crystal & space group & theory & slope of ln(magnetic moment) vs. ln(volume) & bulk modulus B [GPa] \\
\hline
Zr3Fe4As4 & Pm, No. 6 & r2SCAN & 0.96 & 117 \\
MgNi2O4 & Cmcm & r²SCAN+U & 1.19 & 191 \\
Fe6Zn2C & P4/mmm, No. 123 & r2SCAN & 0.95 & 152 \\
Hf2MnCo5B2 & P4/mbm, No. 127 & r2SCAN & 1.22 & 214 \\
YZrZn2 & P4/mmm, No. 123 & r2SCAN & 2.32 & 83.8 \\
Sc8ZnGa2 & C2/m & r2SCAN & 2.29 & 64.8 \\
ZnMnGa4Se8 & P-4 & r²SCAN+rVV10 & 0.05 & 44.4 \\
HfZrFeRu & F-43m, No. 216 & r2SCAN & 2.84 & 172 \\